First-principles data

| Formula | Space group | System | Method | Remark | (S²σ/τ)_max at T = 300 K [×10¹⁰ W/(m K² s)] | (S²σ/τ)_max at T = 600 K [×10¹⁰ W/(m K² s)] | (S²σ/τ)_max at T = 900 K [×10¹⁰ W/(m K² s)] |
|---|---|---|---|---|---|---|---|
| Ga2CuAgSe4 | I-4, No. 82 | p-type conduction | r²SCAN + spin-orbit coupling | The undoped crystal's own electrons and holes change the coefficient by 10 μV/K or more up to 10¹⁸ per cm³ at 600 K and up to 10¹⁹ at 900 K, and the second set's often at heavier doping and lower temperature too. Those values, of which some even have their sign reversed, hang on the gap, and on giving electrons and holes the same relaxation time. r2SCAN usually makes a gap too narrow. HSE06 gives these bands a gap of 1.28 eV | 10 | 32 | 49 |
| CH3CsN2O | P212121, No. 19 | p-type conduction | HSE06 + spin-orbit coupling | The holes are so heavy that they may hop rather than move in bands, which the calculation assumes | 5.2 | 5.7 | 4.7 |
| rhombohedral AlBiO3 | - | p-type conduction | HSE06 + spin-orbit coupling | - | 24 | 45 | 54 |
| Zr3PbO4F6 | Fm-3m, No. 225 | p-type conduction | r²SCAN + spin-orbit coupling | - | 4.0 | 10 | 19 |
| bismuth metaphosphate | P21/c, No. 14 | p-type conduction | HSE06 + spin-orbit coupling | - | 6.5 | 11 | 12 |
| Sr3Ga2As4 | C2/c | electrons | r²SCAN + spin-orbit coupling | The undoped crystal's own electrons and holes change the coefficient by 10 μV/K or more up to 10¹⁸ per cm³ at 900 K, and the second set's often at heavier doping and lower temperature too. Those values hang on the gap, and on giving electrons and holes the same relaxation time. r2SCAN usually makes a gap too narrow. HSE06 gives these bands a gap of 1.31 eV | 11 | 25 | 36 |
| CuLa4LiO8 | Cmmm, No. 65 | conduction electrons | r²SCAN + spin-orbit coupling | The undoped crystal's own electrons and holes change the coefficient by 10 μV/K or more up to 10¹⁸ per cm³ at 900 K, and the second set's often at heavier doping and lower temperature too. Those values hang on the gap, and on giving electrons and holes the same relaxation time. r2SCAN usually makes a gap too narrow. HSE06 gives these bands a gap of 2.64 eV | 9.3 | 18 | 24 |
| GaAgGeSe4 | I-4, No. 82 | p-type conduction | HSE06 + spin-orbit coupling | - | 33 | 55 | 59 |